N_O substitutional defect near the Al₂O₃/Al₀.₂₅Ga₀.₇₅N(0001) interface, a-Al₂O₃ on Ga-face Al₀.₂₅Ga₀.₇₅N(0001), interface 1, 1.0 Å into the a-Al₂O₃, 2 Al + 1 Ga neighbours; r2SCAN meta-GGA (remark: one site in one model; includes a wider rearrangement of the stack; not converged with the cell's size; the same calculation in HSE06 missed its lab check); effective correlation energy U (charge +1) -0.82 eV